HSE run on interstitial chromium within the layer of free-standing single-layer 2H-MoS2 (remark: the same atoms are lower as another defect; such sites, shapes and spins missed their lab check) finished: separation between the Cr atom and its closest neighbour, S, for q = +1 = 2.19 Å, Bader net charge on chromium in charge state +1 = 0.99 e, separation between the Cr atom and its closest neighbour, S, for q = 0 = 2.18 Å, Bader net charge on chromium in charge state 0 = 1.01 e, separation between the Cr atom and its closest neighbour, Mo, for q = -1 = 2.15 Å, Bader net charge on chromium in charge state -1 = 0.98 e
HSE run on tungstenite (tungsten disulphide) in No. 194, Cr_W defect finished: r_min(Cr–S), charge state q = 0 = 2.32 Å, Cr displacement from the ideal lattice site, charge state 0 = 0.01 Å, r_min(Cr–S), charge state q = -1 = 2.31 Å, Cr displacement from the ideal lattice site, charge state -1 = 0.11 Å